With DFT (PBE), we obtain for Zr₂HfCN₂ (C2, monoclinic) (uniaxial [010] strain of +2.4%) a longest center-to-vertex distance in the N coordination polyhedron of 2.388 angstrom and an average lateral strain of -0.535 %.

Calculations on Zn₂NBr (Pnma, orthorhombic) with DFT (PBE) yield a longest center-to-vertex distance in the N coordination polyhedron of 1.951 angstrom.

With DFT (PBEsol), we obtain for Ti₂CN (Pmmn, orthorhombic) (uniaxial [100] strain of -0.8%) a longest center-to-vertex distance in the N coordination polyhedron of 2.134 angstrom and an average lateral strain of 0.169 %.

With DFT (PBE), we obtain for SiGe₅N₈ (Pm, monoclinic) (uniaxial [010] strain of +1.6%) a longest center-to-vertex distance in the N coordination polyhedron of 1.887 angstrom and an average lateral strain of -0.309 %.

With PBE+D3(BJ), we obtain for GaB₅N₄P₂ (Amm2, orthorhombic) (at a pressure of 2 GPa) a longest center-to-vertex distance in the N coordination polyhedron of 1.586 angstrom and a volume change of -5.660 %.

With DFT (PBEsol), we obtain for InSc₂Y₂N₅ (I4mm, tetragonal) (-1% (001) biaxial strain) (remark: doubtful) a longest center-to-vertex distance in the N coordination polyhedron of 2.641 angstrom.

Calculations on AlGa₂N₃ (Immm, orthorhombic) with DFT (PBEsol) yield a longest center-to-vertex distance in the N coordination polyhedron of 2.119 angstrom.

With DFT (PBEsol), we obtain for Ta₃CN₂ (Pmm2, orthorhombic) (uniaxial [100] strain of -0.8%) a longest center-to-vertex distance in the N coordination polyhedron of 2.173 angstrom and an average lateral strain of 0.165 %.

With DFT (PBE), we obtain for Al₂GaN₃ (Pm, monoclinic) (uniaxial [010] strain of -0.5%) a longest center-to-vertex distance in the N coordination polyhedron of 1.971 angstrom and an average lateral strain of 0.118 %.

Calculations on Ge₃Si₃N₈ (Cc, monoclinic) (-1% (100) biaxial strain) with DFT (PBEsol) yield a longest center-to-vertex distance in the N coordination polyhedron of 1.854 angstrom and a lattice strain Δd/d0 of the (100) planes of 0.672 %.

With DFT (PBE), we obtain for In₂YN₃ (Immm, orthorhombic) (+0.8% (001) biaxial strain) a longest center-to-vertex distance in the N coordination polyhedron of 2.443 angstrom and a lattice strain Δd/d0 of the (001) planes of -0.432 %.

With DFT-LDA, we obtain for Nb₂TaHfN₄ (P2/m, monoclinic) (at a pressure of 10 GPa) a longest center-to-vertex distance in the N coordination polyhedron of 2.195 angstrom and a volume change of -2.703 %.